First-principles data

acetylacetonate release Rh(C2H4)2(acac)* → Rh(C2H4)2* + acac* on rhodium (100), acac: acetylacetonate / rev-vdW-DF2 (remark: this method puts whole depositions too far uphill) / reaction energy (each species adsorbed separately): -0.73 eV